DFT results

According to scalar-relativistic CCSD(T), the manganese–thallium neutral-atom pair in isolation (lowest electronic state found, relative to the separated-atom limit) (remark: not checked against measurements) has a pair potential V(r) at r = 0.3 Å of 11115.8 eV, a pair potential V(r) at r = 0.35 Å of 7351.8 eV, a pair potential V(r) at r = 0.8 Å of 459.7 eV and a pair potential V(r) at r = 0.9 Å of 285.2 eV.

At the r2SCAN level, a Ni_Y center in cubic yttrium(III) oxide (space group Ia-3) (global-minimum configuration found for each charge state) (remark: the supercell may bias an open shell's anisotropy; not checked against measurements) shows a change in formation energy per unit tensile biaxial strain in the (001) plane for charge state -1 with the Fermi level at the valence band maximum of 69 meV/%, a dE_f/dε for uniaxial stress ∥ [110] (ε > 0 in tension, q = -1, E_F = E_VBM, min. over orientations) of 11 meV/% and a strain coefficient of the formation energy (tension positive) for uniaxial loading along [110] with free lateral relaxation, most positive over orientations, charge -1, Fermi level at E_V of 45 meV/%.

At the DD-r2SCAN level, an Ag_Si center in beta-trisilicon tetranitride (global-minimum configuration found for each charge state) (remark: the supercell may bias an open shell's anisotropy; not checked against measurements) shows a change in formation energy per unit tensile biaxial strain in the (001) plane for charge state -2 with the Fermi level at the valence band maximum of -331 meV/%, a dE_f/dε for uniaxial stress ∥ [100] (ε > 0 in tension, q = -2, E_F = E_VBM, min. over orientations) of -160 meV/% and a strain coefficient of the formation energy (tension positive) for uniaxial loading along [100] with free lateral relaxation, most positive over orientations, charge -2, Fermi level at E_V of -11 meV/%.

At the PBE0-D4//rev-vdW-DF2 level, solid Zr(C5H4SiMe3)(C7H7) (C5H4SiMe3 has SMILES C[Si](C)(C)c1cc[cH-]c1, C7H7 has SMILES C1=CC=C[CH-]C=C1) (crystal of discrete molecules packed in P21/c, 4 f.u. in the primitive cell) (remark: the same calculation in rev-vdW-DF2 missed its lab check on differences between like compounds; melting and decomposition are ignored; this method overstates metal-organics' vapor pressures, on average over tenfold) shows a decadic logarithm of the saturation pressure p_sat in Pa at 25 °C of 0.1, a decadic logarithm of the saturation pressure p_sat in Pa at 75 °C of 2.5, a decadic logarithm of the saturation pressure p_sat in Pa at 125 °C of 4.3, a decadic logarithm of the saturation pressure p_sat in Pa at 175 °C of 5.6 and a T_sub at a vapor pressure of 1 Torr of 340 K.

According to r2SCAN+rVV10//rev-vdW-DF2, cleavage of SiH2CH2CHCH2* into CH2CHCH2* and SiH2* on IrSi(011) terminated by Si (axis convention b < a < c) (remark: the same calculation in rev-vdW-DF2 missed its lab check) has an activation energy from the adsorbed reactant of 0.88 eV.

According to optB88-vdW//rev-vdW-DF2, the reaction Rh(acac)(CO)2* → Rh(CH3C(O)CHC(CH2)O)(CO)2* + H* on Rh(111) precovered with 5.1 O per nm² (1.57 nm² cell, acac: acetylacetonate) (remark: the same calculation in rev-vdW-DF2 missed its lab check on clean surfaces' barriers) has an activation energy from the adsorbed reactant of 0.57 eV, an apparent activation energy relative to the gas-phase reactant of -2.06 eV and a TS energy shift, covered minus clean surface, gas-referenced of 0.78 eV.

According to LAK on r2SCAN geometries, a Ga atom (bonded to 5 O; 3.55 Å from the defect) at an O vacancy (charge 0; the missing O was bonded to 1 Ga and 2 Zn; nearest metals Zn at 1.3 Å, Ga at 1.8 Å, Zn at 2.8 Å, Ga at 3.0 Å and Zn at 3.1 Å) in amorphous gallium zinc oxide with an atomic Ga:Zn ratio of 2:1 (remark: such values missed their lab check; a learned potential made the glass; includes a lasting rearrangement of the glass; the sign means little, as η is near 1) has a C_Q(⁷¹Ga) of -15.6 MHz.

At the r2SCAN-D4//ωB97X-D3(BJ) level, the CHClI + Cl⁻ channel of DEA to gaseous CHCl2I (remark: not checked against measurements) shows a thermochemical onset at 0 K of -0.61 eV.

According to ωB97M-V/SMD//B3LYP-D4, the intermediate formed during Cl⁻-induced Al–N scission of the AlN model cluster Al(OH)2(H2O)-NHAl(OH)2(H2O) in water (3 further explicit waters, etchant at 1 mol/L, a path on which the metal first binds the new group; at this point: with the bond whole and a new group other than water on the metal) has a Wiberg bond index (WBI) for the Al-N bond to the departing group of 0.46, an IAO-derived charge of the aluminum center of 1.37 e, a q_IAO(leaving N) of -1.06 e and a Wiberg bond order of the new Al–Cl bond of 0.77.

At the r2SCAN on r2SCAN+rVV10 geometries level, a surface Mo atom (bonded to 10 Mo, and to O and C of the adsorbate; 0.1 Å above the adsorbate-free surface's top heavy atom; one of 3 alike) beside intact adsorbed Mo(CO)6 on bare Mo(110) (coverage 0.89 per nm²) (remark: partly dissociated, with a bond stretched by over 18%) shows a ground-state q_Bader(Mo) of 0.32 e, a q_Bader(Mo) with the core hole (hole charge included) of -0.12 e and a CLS_max − CLS_min for Mo 3d5/2 over like atoms (initial state) of 0.09 eV.

At the ωB97M-V//r2SCAN+rVV10 level, Zr(NEtMe)4 adsorbed on dried amorphous SiO2, with strained, exposed Si and 1.4 free OH per nm² (not dissociated, surface concentration 0.69E14 cm-2) (remark: the same calculation in r2SCAN+rVV10 missed its lab check; one small patch, and a learned potential made the glass; the surface is metastable, as it has a lower form; at best metastable, as a reacted form is lower in r2SCAN+rVV10) shows an adsorption energy (negative if bound) of -2.99 eV.

At the LAK on r2SCAN geometries level, a Zn atom (neighbours O at 1.91, 1.99, 2.09 and 2.26 Å; H at 1.81 Å; nearest metal Zn at 2.81 Å; 1.81 Å from the defect) at an O vacancy holding one H (charge +1; as H on metal; the missing O was bonded to 2 In, 1 Ga and 1 Zn; nearest metals In at 2.1 Å, Zn at 2.2 Å, Ga at 2.2 Å, In at 2.8 Å and Ga at 3.3 Å) in amorphous InGaZnO4 (cooled at 3 K/ps) (remark: such values missed their lab check; a learned potential made the glass; includes a lasting rearrangement of the glass) shows a ⁶⁷Zn quadrupole coupling C_Q (eQV_zz/h) of 22.7 MHz and a quadrupole asymmetry parameter η of 0.54.

According to ωB97M-V//ωB97X-D3(BJ), the gas-phase dissociative electron attachment e⁻ + NHMe → CH2=NH + H⁻ (parent molecule: methylaminyl radical) (remark: not checked against measurements) has a thermochemical onset at 0 K of 0.56 eV.

According to r2SCAN, B_Si–V_C in 4H-carborundum (4H polytype, charge -1, on the C site with 4 Si at 1.88 to 1.90 Å and the Si site with 4 C at 1.88 to 1.89 Å, atom: Si with 3 C at 1.88 to 1.94 Å, 1.9 Å from the defect) (remark: the vacancy's electrons may be shared out unevenly) has a Si Bader charge q (ground state) of 1.74 e and a Bader charge difference Δq of Si (defective minus pristine crystal) of -0.99 e.

At the rev-vdW-DF2 level, a bilayer of α-In2Se3-type Ga2Se3 (fourfold side down) on α-In2Se3-type Ga2Se3 (fourfold side up) in AcBbA CbBaC stacking (sites labeled bottom to top, uppercase for anions and lowercase for cations) (remark: not checked against measurements) shows a vacuum-aligned VBM (upper-side vacuum) of -6.172 eV and a conduction band edge with respect to the vacuum level above the slab of -5.489 eV.

At the PBE0-D3(BJ) level, the gas-phase reaction TiMe(NMe2)3 → TiMe(NMe2)2 + NMe2 (remark: not checked against measurements) shows a bond dissociation enthalpy at 298 K of 325.3 kJ mol⁻¹ and a ΔS_rxn at 298 K and 1 bar of 214 J/(mol K).